Calculated properties

## reaction Ta((CH3)3CN)(HN(CH3)2)(N(CH3)2)(NH2)* → Ta((CH3)3CN)(N(CH3)2)(NH2)* + HN(CH3)2* on N-terminated ε-TaN(10-11)
rev-vdW-DF2 results
transition-state Ta–N bond length for the bond being broken: 3.26 angstrom
imaginary frequency of the transition state (magnitude, rigid slab): 93 cm-1
transition-state net Bader charge of the adsorbate: -0.26 e
ZPVE correction to the forward barrier height: -0.13 eV